Q: What does DFT-PBEsol give for the band of the Si-O stretch of OH bonded to Si (mixed with the motion of the slab's own bonds; bend of OH bonded to Si; 7 modes per cell) at the reacting site before the step Hf-O-H* + ZrCl4 → Hf-O-ZrCl3* + HCl (earlier: HfCl4 binds at O-H and loses Cl as HCl, then H2O replaces the grafted group's Cl with OH, releasing HCl (three times)) on α-cristobalite SiO2(101) with 4.9 single silanols per nm² (1.6 nm² cell) (remark: not checked against measurements; rough, from few k-points)?
A: The IR band intensity per simulation cell (sum over both field directions parallel to the surface) is 670 km/mol.